Computed values

DFT-HSE06 run on bixbyite In2O3 (Ia-3), Mo dopant on an In site neighboring a Ga dopant on an In site (Mo(In)–Ga(In)), charge +1, spin 1, on the In site with 6 O at a mean 2.18 Å and the In site with 6 O at a mean 2.19 Å, about C1 symmetry, nucleus: Mo with 6 O at 2.00 to 2.17 Å, part of the defect and with the most spin (remark: transition-metal guests' couplings missed their lab check; the orbital term is left out, and may be large) finished: smallest-magnitude principal component of the molybdenum-95 hyperfine interaction = 63.6 MHz, intermediate-magnitude principal value of the ⁹⁵Mo hyperfine tensor = 88.5 MHz, largest-magnitude principal value of the ⁹⁵Mo hyperfine tensor = 100 MHz, core-polarisation component of the molybdenum-95 isotropic hyperfine interaction = 18.0 MHz